First-principles data

[DFT-PBEsol] orthorhombic LaYO3 (Pnma), at 6 GPa: lowest optical phonon at the zone centre (negative if imaginary) = 68.36 cm⁻¹, mean electronic relative permittivity = 4.690, long-wavelength refractive index (mean over directions) = 2.166
[vdW-DF3-opt1] InGaAs2 (P3m1): theoretical band gap = 0.00 eV [observed: Ga0.5In0.5As (alloy, F-43m): band gap 0.81 eV]